Calculated properties

reaction of adsorbed HI with adsorbed F to give adsorbed HF and adsorbed I on Ru(0001) pre-covered with 11.8 F atoms per nm², periodic surface cell of 1.02 square nanometres / harmonic transition-state theory on rev-vdW-DF2 (remark: this method missed its lab check on clean surfaces' barriers; the barrier may be far too high, as the top wasn't joined to the reactant; a lower path, on which other bonds change too, may exist; no saddle, as the path falls straight to the products) / log10 of the forward rate constant in s⁻¹ (200 °C, per site at unit coverages) 8.1 / log10 of the forward rate constant in s⁻¹ (300 °C, per site at unit coverages) 8.8 / log10 of the forward rate constant in s⁻¹ (400 °C, per site at unit coverages) 9.3